Simulation summary

r²SCAN+D3(BJ) gives a 2D slab of Pd2GeO6 (space group #12) (3 ML) an EA of 6.55 eV.
DFT-LDA predicts that the V_Pd (q = 0) defect in SrPd2ZnGa (space group #119) (25 atoms per supercell, pure elements as reference) (remark: doubtful: it includes the strain energy of another functional's geometry) has an energy of formation of 1.66 eV.
DFT (PBEsol) gives a (100)-oriented surface of Hf4AlP (space group #97) (film 6.5 angstroms in thickness) a surface energy γ of 2.52 J m-2.
DFT (PBEsol) gives Nb2VMo (space group #225) an elastic modulus C44 of 26.33 GPa, a Hill-averaged Poisson ratio of 0.406, a longitudinal sound velocity v_l (polycrystalline) of 5.492 km s⁻¹, a transverse acoustic velocity v_T in polycrystalline form of 2.187 km s⁻¹ and a θ_D^el of 294.0 K.
HSE12 gives a neutral Se vacancy in a sheet of ScSeCl (36-atom cell) (remark: doubtful) an ionization potential of 4.71 eV.
DFT (PBEsol) gives NbPt2 (space group #71) an electronic density of states near the Fermi level (within about 0.2 eV) of 0.535 states/eV per atom and a mean Fermi speed of 6.262 10⁵ m/s.
LAK gives a (010)-oriented surface of lithium cyanide (space group #62) (film 9.1 angstroms in thickness) (remark: doubtful: it includes the strain energy of another functional's geometry) a surface energy γ of 0.21 J m-2.
r2SCAN meta-GGA predicts that the (010) surface of Cu3BiS4 (space group Pmn21) (13.0 Å film) has an E_vac − E_F of 4.85 eV.